DFT results

We ran r2SCAN on Cu3W [P-1, triclinic] and found that its volume is 12.8 Å³/atom.